Calculated properties

CsAuMnTe2 [Cmme] by DFT-PBEsol (remark: not the ground state) → frequency of the lowest Γ-point optical mode (negative values denote imaginary frequencies) -26.41 cm⁻¹
AgInTe2 [I-42m] by DFT (r2SCAN) → frequency of the lowest Γ-point optical mode (negative values denote imaginary frequencies) 33.31 cm⁻¹, one-third of the trace of the high-frequency dielectric tensor 7.683, static refractive index n(0) averaged over directions 2.772 [measured: AgInTe2 (I-42d): electronic permittivity 11.9 (298 K); AgInTe2 (chalcopyrite, I-42d): refractive index 3.4]